Simulation summary

TaVSn2S6TeSe in P3m1
functional: PET-OMat-S (machine-learned potential)
remark: doubtful: it includes the strain energy of another functional's geometry
formation energy from the elements: -0.54 eV atom⁻¹

SnGe4Si in Imm2, (010) surface, 8.2 Å film, hydrogen-capped
functional: DFT (PBE)
electron affinity: 3.55 eV

Mo-Pt compound MoPt, (100) film, ~9 Å thick ({0001} of the parent hexagonal lattice), outermost Mo replaced by Ti
functional: DFT (PBEsol)
density of electronic states g(E) within roughly 0.2 eV on either side of the Fermi level: 1.203 states/eV per atom

(100) orthorhombic Sn2SiGe3 surface in Imm2, no. 44, 6.3 Å thick hydrogen-passivated film
functional: DFT (PBEsol)
surface energy γ relative to the bulk crystal and gas-phase H2: 0.343 J/m^2